{"formula": "OH-terminated amorphous SiO₂ (4.1 OH nm⁻²)", "case": "reaction O-H* + Ru(PhEt)(Et-chd) → O-Ru(PhEt)(Et-chd·H)* (Ru(PhEt)(Et-chd) = (1-ethyl-1,4-cyclohexadiene)(ethylbenzene)ruthenium) at a full inhibitor layer of trimethoxy(propyl)silane (bound by Si(nPr)(OMe)3 + H* → SiC5H13O2* + CH4O; 2.8 per nm²), less one molecule per cell,, 1.45 nm² cell, gas at 10 Pa", "xc": "transition-state theory on optB88-vdW//r2SCAN+rVV10", "remark": "not checked against measurements; from a constrained structure, not a true saddle; one patch of a glass that a learned potential made; the slab has a lower form; with estimated vibrations", "activation energy of the reaction from the adsorbed state, from the local Arrhenius slope at 250 °C [eV]": 2.26, "log10 of the surface reaction rate constant relative to the adsorbed state, k in s⁻¹, T = 250 °C": -8.8, "log10 of the backward rate constant (s⁻¹) at 250 °C": 1.6, "log10 of the forward turnover frequency in s⁻¹ at 250 °C, neglecting the reverse reaction": -12.0}